## SiH3(NMe2) adsorbed on AlN(0001), with OH on three in four of the top Al atoms and H2O on the rest, coverage 1.00 per nm², reacted: SiC2H10N (with H from the surface, unbound)
HSE06-D3//r²SCAN+rVV10 results
remark: not checked against measurements; the slab has an unscreened polarization field; the surface is metastable, as it has a lower form; other products may be lower
reactive adsorption energy relative to the gas-phase molecule (negative = exothermic): -0.62 eV

## clean monoclinic ZrO2(-111) surface, O atom (bonded to C, and to Zr of the surface; O-C 1.16 Å, O-surface Zr 2.49 Å; one of 2 alike) of intact adsorbed dicobalt hexacarbonyl tert-butylacetylene, surface coverage 0.75 nm⁻²
r²SCAN ΔSCF on r²SCAN+rVV10 geometries results
remark: its lab check passed, but had no case like this; at best metastable, as a reacted form is lower; less sure, as electrons probably drifted into a level that the hole pulls down
BE(O 1s) relative to E_vac of the surface prior to adsorption (single-line experimental calibration): 538.30 eV
O 1s BE shift from the substrate signal: 3.15 eV
final-state contribution to the O 1s core-level shift relative to the substrate peak: 0.72 eV

## single Co adatom on the Al(111) surface alloy with 25 at.% Ge in the outermost layer
r²SCAN+rVV10 results
remark: the adatom is metastable, as it's lower once it enters or rearranges the surface; functionals disagree on its spin; the added element's arrangement is assumed
shortest distance to an Ge atom at the most stable adsorption site: 2.27 Å
zad − z_top(clean) at the lowest-energy site: 1.36 Å
Hirshfeld spin moment (absolute value) of the adsorbed atom at its global-minimum adsorption site: 1.68 μB

## Ni(111) with one atom added on the surface, reaction Ni* + PF3(g) → Ni(PF3)* at the added Ni atom (originally bonded to 3 Ni), lateral cell area of 1.30 nm²
RPBE//r²SCAN+rVV10 results
remark: not checked against measurements; a state may be metastable
reaction energy of the ligand's uptake: -0.87 eV

## MgO (space group Fm-3m), Nb on Mg's site, charge +2, spin 1/2, about D4h symmetry, nucleus: O with 1 Nb at 2.09 Å and 5 Mg at 2.15 to 2.17 Å, 2.09 Å from the atom with the most spin, mean of 4 alike
r²SCAN on HSE06 geometries results
remark: in a test radical the isotropic part was over 25% off the all-electron value
isotropic hyperfine interaction with the oxygen-17 nucleus: -6.83 MHz
anisotropic ¹⁷O hyperfine coupling constant b (A∥ = a + 2b): -7.73 MHz

## Si (Fd-3m) substitutionally doped with 1.5×10²¹ cm⁻³ Cd (3.12 at.%), non-SOC calculation, ordered array of neutral impurities, host at its undoped r2SCAN lattice constants
HSE06 on r²SCAN geometries results
remark: not checked against measurements; its carriers are neither clearly free nor bound
EC(doped) − EC(undoped) with the host cores aligned: 0.142 eV
Bloch spectral weight of the CB edge: 94 %
percentage contribution of cadmium to the conduction band minimum (CBM): 3.4 %

## gas-phase dissociative ionization e⁻ + Ta(NtBu)F → Ta(NtBu)⁺ + F + 2 e⁻
CCSD(T)//ωB97X-D3(BJ) results
remark: not checked against measurements; a ground state's spin is unsure
Eth (thermochemical, 0 K): 13.06 eV

## amorphous In-Ga oxide (In:Ga = 3:1), In atom (bonded to 5 O; 3.29 Å from the defect) at an O vacancy (charge +2; the missing O was bonded to 4 In; nearest metals In at 2.2 Å, In at 2.4 Å, In at 2.7 Å, In at 2.7 Å and In at 3.3 Å)
LAK on r²SCAN geometries results
remark: such values missed their lab check, which had only other elements; a learned potential made the glass; includes a lasting rearrangement of the glass
¹¹⁵In quadrupolar coupling constant C_Q: 145 MHz

## conversion of HF and Zr(OH)3(OSiF3) to SiF4 and Zr(OH)4 in an aqueous medium, in pure water, 1 M undissociated molecules, continuum solvation only
LC-ωPBE-D3(BJ)/SMD//B3LYP-D4 results
remark: checked against only a few measurements; the continuum hydrates HF too weakly
reaction Gibbs energy ΔrG at 25 °C: 18.6 kJ/mol

## hydroxylated wurtzite ZnO(10-10), with 3.0 terminal OH, 3.0 bridging OH and 3.0 H2O per nm², surface O atom (bonded to H and Zn, and to Mg of the adsorbate; accepting an H bond from O; 0.1 Å below the adsorbate-free surface's top heavy atom) beside the adsorbed product of the step O-H* + MgCp2 → O-Mg(C5H5)* + CpH, coverage 0.75 per nm²
r²SCAN+rVV10 results
remark: the product may have lower forms
r(O-H): 0.96 Å
r(O-Zn): 1.98 Å
r(O_surf–Mg_ads): 2.15 Å
H···A hydrogen-bond length (accepted from O): 1.75 Å

## HfO2 (space group Pca21), F on O's site next to Ti on Hf's site, charge -1, spin 1, on the O site with 3 Hf at a mean 2.10 Å, about C1 symmetry, nucleus: O with 3 Hf at 2.10 to 2.16 Å and 1 Ti at 2.16 Å, 2.16 Å from the atom with the most spin
HSE06 hybrid DFT results
remark: the electron may be partly the host's own
p-orbital spin population in the atom's PAW sphere: 0.002 electrons

## Mo substituting for Al at the coincidence interface of Al3Sc(111) with Ru(0001), substituting for Al 1.1 Å from the interface plane, one solute atom per 0.87 nm², matched at 3:13 surface cells, rotated by 16.1°, Ru strained by 2.7% and 2.7%
r2SCAN meta-GGA results
remark: not checked against measurements; an idealized interface, with no sites tried inside the Ru
segregation energy relative to a substitutional site in bulk Al3Sc (negative = favorable segregation): 0.12 eV

## single Zr adatom at an A step (with a square microfacet) of Co(0001)
transition-state theory on RPBE results
remark: the same calculation in r2SCAN+rVV10 missed its lab check on barriers
jump rate per path parallel to the step at its foot, 25 °C: 2e+09 s⁻¹
jump rate per path parallel to the step at its foot, 100 °C: 7.7e+09 s⁻¹
jump rate per path parallel to the step at its foot, 250 °C: 3.6e+10 s⁻¹

## amorphous In-Zn oxide (In:Zn = 1:3), O atom (bonded to 1 In and 3 Zn; 2.95 Å from the defect) at two interstitial H from a split H2 (charge 0; as one H on metal and a hydroxyl; the metals nearest to either H are Zn at 1.6 Å, Zn at 1.7 Å, Zn at 2.5 Å, Zn at 2.5 Å and In at 2.7 Å)
HSE06 on r²SCAN geometries results
remark: such values missed their lab check; a learned potential made the glass; includes a lasting rearrangement of the glass
C_Q(¹⁷O): 2.92 MHz

## H-Ge(100) surface (2×1, 1 H on each dimer atom), etch step (*Ge)2(*GeH)Ge(CH3) + HF(g) → (*Ge)2GeF(CH3) + *GeH2 (HF breaking the Ge-Ge dimer bond), periodic slab with a lateral area of 1.28 nm²
r²SCAN+rVV10 results
change in surface-normal dipole per cell at the TS vs. the pre-reaction surface (outward positive): -0.15 e Å
charge q on the reacting F at the TS geometry by Hirshfeld partitioning: -0.16 e
charge q on the reacting H at the TS geometry by Hirshfeld partitioning: 0.07 e
μ⊥(products adsorbed) − μ⊥(initial surface) per cell, positive toward the vacuum: -0.09 e Å

## aqueous conversion of [Hf(C2H3O2)2(H2O)4]²⁺ (dodecahedral, singlet, ligand bound by 4 carboxyl O) to [Hf(C2H3O2)(C2H4O2)(OH)(H2O)5]²⁺ (square antiprismatic, singlet, ligand bound by 2 carboxyl O, protonated at carboxyl O), balanced by liquid water; ligand, in any protonation state: acetate
LC-ωPBE-D3(BJ)/SMD//B3LYP-D4 with no outer waters results
remark: not checked against measurements
standard Gibbs energy change at 25 °C: 31.0 kJ/mol